Calculated properties

## bixbyite In2O3 in Ia-3, Be migration by the vacancy mechanism, path: the lowest for long-range travel, on In's site, paired with a vacancy of In, charge -4
DFT (r2SCAN) results
remark: the pair may not be bound; not checked against measurements
migration barrier: 1.99 eV

## the Ti adatom on Al-terminated D022 Al3Ti(101), ideal cut, lowest-energy termination
RPBE results
remark: the same calculation in r2SCAN missed its lab check on pure metals' adatoms; its lowest form is Ti on Al's site plus Al adatom; uses lower magnetic states in which it wasn't relaxed
migration barrier (along [010]): 1.08 eV
activation energy of diffusion, formation plus migration (along [010], stoichiometric crystal at 300 °C): 2.39 eV
migration barrier counted from the lowest metastable state on its path (along [010]): 0.75 eV
saddle-point energy relative to the unreconstructed defect (along [010]): 0.64 eV

## Os2Al3 in I4/mmm, Al_i
DFT (r2SCAN) results
remark: this method missed its lab check on diffusion in compounds; a lower path may exist; uses lower magnetic states in which it wasn't relaxed
migration barrier (along c): 2.08 eV
activation energy of diffusion, formation plus migration (along c, stoichiometric crystal at 300 °C): 7.33 eV

## polar orthorhombic HfO2 in Pca21, Co interstitial migration, path: the lowest for long-range travel along one line, charge +3
hybrid DFT (HSE06) results
remark: a change of spin could lower the barrier; not checked against measurements
migration barrier: 2.86 eV
migration volume (positive if pressure raises the barrier): -0.6 Å³